Simulation summary

At the r2SCAN+U level, ZnMn2SnO6 (R3) (at 300 K) shows a κ_L along a in a single 100 nm grain of 4.0 W m-1 K-1, a lattice thermal conductivity along the b axis within a single 100 nm grain of 4.0 W m-1 K-1 and a grain-interior phonon thermal conductivity parallel to c at 100 nm grain size of 2.9 W m-1 K-1.
At the r2SCAN+U level, V3O2F5 (Immm, no. 71) (absolute temperature 600 K) shows a κ_L along a in a single 100 nm grain of 4.3 W m-1 K-1, a lattice thermal conductivity along the b axis within a single 100 nm grain of 3.7 W m-1 K-1 and a grain-interior phonon thermal conductivity parallel to c at 100 nm grain size of 1.6 W m-1 K-1.